Formula  Space group  Case  Theory  Remark  Result
(110) C12H16CaK2N12O16 surface  C2/m, #12  outermost layer 2 H, subsurface 2 O  r2SCAN+rVV10  -  outward relaxation of surface H atoms relative to the slab center 0.04 Å
Nb4FeP  P4/mcc  -  DFT (r2SCAN)  -  net magnetic moment μ 0.2 μ_B/atom
Ba4Nb2O9  P63/m, #176  Mo_Nb  r2SCAN with HSE06 band edges  further charges may be stable; Its formation energy is below zero at every Fermi level, so either the crystal takes up this defect in bulk, or a competing phase that would limit it isn't listed  emission linewidth at room temperature for hole capture by the 0 charge state 0.65 eV
La4Zr3O12  P1  Hf on La's site, site 1a at 0.56 0.09 0.26  hybrid DFT (HSE06)  -  donor level (+/0) above Ev 4.67 eV; donor level (+/0) below Ec 0.80 eV; acceptor level (0/−) above Ev 4.98 eV; acceptor level (0/−) below Ec 0.49 eV
(331) cubic Sr2FeMoO6 surface  -  outermost layer 2 O (out of SrO3), subsurface Fe, SrO (out of SrO3) and Mo  DFT (r2SCAN)  -  E_vac − EF 3.8 eV
HfTi3O8  P-1, #2  V_O[0], site 2i at 0.44 0.14 0.59, O-rich  DFT (r2SCAN)  -  formation energy without structural relaxation 5.31 eV; change in total magnetic moment 0.0 μB
CaMnBi2  P4/nmm  (001) surface, ending in half a plane of Bi over Ca  r2SCAN+rVV10  -  on-site magnetic moment μ of the outermost Mn atoms 4.17 μB
(001) La2RuRh3As4 surface  P-4m2, #115  outermost layer As, subsurface RuRh  DFT (r2SCAN)  -  E_vac − EF 4.6 eV
(10-11) CaZn5 surface  P6/mmm, #191  outermost layer a half layer of Zn, subsurface Zn and Zn  DFT (r2SCAN)  -  E_vac − EF 4.2 eV
monoclinic AlNbO4  -  Al_i, in the growth that favours it most  r2SCAN with HSE06 band edges  further charges may be stable  formation energy (EF = Eg/2) 1.13 eV
CuAs2O6  C2/c  (110) surface, ending in O (out of AsO) over As (out of AsO) and 2 O  DFT (r2SCAN)  -  on-site magnetic moment μ of the outermost Cu atoms 0.69 μB
(103) ZrFe2Si2 surface  I4/mmm, #139  outermost layer Fe, subsurface Si  DFT (r2SCAN)  -  outward relaxation of surface Fe atoms relative to the slab center -0.35 Å
Zn0.25Cr0.75Pt3  Pm-3m, #221  random alloy  DFT (r2SCAN)  -  average magnitude of the local Cr spin moment (atomic spheres) 3.10 μB
Ti2ON  P4/mmm  (001) surface, ending in TiN over TiO  DFT (r2SCAN)  -  E_vac − EF 2.7 eV
C6H7N3O3  P212121, #19  V_N, site 4a at 0.19 0.93 0.87  hybrid DFT (HSE06)  -  donor level (+/0) above Ev 0.76 eV; donor level (+/0) below Ec 4.45 eV; acceptor level (0/−) above Ev 3.74 eV; acceptor level (0/−) below Ec 1.47 eV
CrMoF6  R-3  (01-12) surface, ending in F over 2 F  r2SCAN+U  -  occupied surface-state level above the bulk VBM 0.17 eV; average surface stress (fxx + fyy)/2 (positive in tension) 0.4 N/m
Sr3GeO5  P4/ncc, #130  N_O, site 16g at 0.08 0.66 0.4  r2SCAN with HSE06 band edges  -  donor level (+/0) above Ev 0.73 eV; donor level (+/0) below Ec 3.89 eV; acceptor level (0/−) above Ev 1.47 eV; acceptor level (0/−) below Ec 3.15 eV
Ir2S3  Pbcn, #60  self-trapped hole  DFT (r2SCAN)  no self-trapped carrier was found  polaron binding energy 0.00 eV
(100) L21 Cu2ZrIn surface  -  outermost layer a half layer of Cu, subsurface ZrIn  DFT (r2SCAN)  -  specific surface energy 1.8 J/m²
GaAs0.244Sb0.756  F-43m, #216  random alloy  hybrid DFT (HSE06)  -  theoretical energy gap 0.8 eV
(010) Ti3SiO surface  Cmcm, #63  outermost layer Ti, subsurface 2 O  DFT (r2SCAN)  -  E_vac − EF 3.0 eV
BaAgTeF  P4/nmm, #129  F_Te  r2SCAN+rVV10 with HSE06 band edges  further charges may be stable  transition level (+/−) above Ev 0.78 eV; transition level (+/−) below Ec 1.74 eV; double acceptor level (−/2−) above Ev 2.50 eV; double acceptor level (−/2−) below Ec 0.02 eV
La2GaN3  C2/c  La on Ga's site  r2SCAN with HSE06 band edges  -  double donor level (2+/+) above Ev 0.29 eV; double donor level (2+/+) below Ec 2.34 eV; donor level (+/0) above Ev 0.78 eV; donor level (+/0) below Ec 1.85 eV; transition level (0/2−) above Ev 2.56 eV; transition level (0/2−) below Ec 0.07 eV
β-Si3N4  P63/m, #176  Ge_Si-P_Si complex  hybrid DFT (HSE06)  -  Eb (Ge_Si[0] + P_Si[+] ⇌ (Ge_Si-P_Si)[+], > 0 is attractive) 0.06 eV; Eb (Ge_Si[0] + P_Si[−] ⇌ (Ge_Si-P_Si)[−], > 0 is attractive) 0.18 eV
(010) Ba2YInTe5 surface  Cmc21, #36  outermost layer Te, subsurface Te, from the bulk band edges  r2SCAN+rVV10  -  E_vac − E_CBM 4.5 eV
Ca5ZnO6  C2/m, #12  self-trapped hole  DFT (r2SCAN)  -  polaron binding energy 0.58 eV; level energy relative to the VBM (E − E_VBM) 1.51 eV; strain energy of the distorted lattice 0.93 eV; hopping activation energy Ea 0.12 eV
Pb2SeBr2  R-3m, #166  -  hybrid DFT (HSE06)  -  theoretical Eg (monolayer) 2.23 eV
Sr-åkermanite (Sr2MgSi2O7)  P-421m, #113  (100) facet, outermost layer O, subsurface Sr, from the bulk band edges  DFT (r2SCAN)  -  VBM depth below vacuum 7.3 eV
Rb2S2  P-62m  P on S's site, site 4h at 1/3 2/3 0.18  hybrid DFT (HSE06)  -  donor level (+/0) above Ev 0.17 eV; donor level (+/0) below Ec 2.51 eV; acceptor level (0/−) above Ev 1.88 eV; acceptor level (0/−) below Ec 0.80 eV
KPt2S3  R-3m  self-trapped hole  DFT (r2SCAN)  no self-trapped carrier was found  polaron binding energy 0.00 eV
GaNbO4  C2/m, #12  Gd_Nb  r2SCAN with HSE06 band edges  -  emission linewidth at room temperature for electron capture by the -1 charge state 0.65 eV
Hf2TaSe6  C2/m, #12  -  r2SCAN+rVV10  -  monolayer thickness excluding van der Waals radii 3.20 Å; monolayer strain on release from the crystal 0.0 %; interlayer d-spacing of the bulk 6.36 Å; shortest interatomic distance between layers 3.79 Å